DFT results

We ran PBEsol ΔSCF on HSE06+D3(BJ) geometries on a Se atom (bonded to 3 W at 2.50 to 2.55 Å; 3.1 Å from the defect's centre; 1.7 Å into the monolayer WSe2 from the interface) at a Se vacancy (charge -1; spin moment 1 μB; 1.6 Å into the monolayer WSe2 from the interface) in a stack of amorphous HfO2 film on a monolayer of WSe2 (remark: atoms' shifts narrowly missed their lab check; one small model of the interface) and found that its initial-state part of the Se 3d shift (relative to the mean line inside the monolayer WSe2 without the defect) is -0.31 eV and its final-state (screening) part of the Se 3d shift (relative to the mean line inside the monolayer WSe2 without the defect) is -0.01 eV.